{"compound": "orthorhombic CoB (cobalt monoboride)", "space_group": "Cmcm, no. 63", "system": "uniaxial [100] strain of +2.4%", "method": "PET-OMat-S (machine-learned potential)", "strain energy [meV/atom]": 3.291, "uniaxial stress (+ tensile, − compressive) [GPa]": 5.746}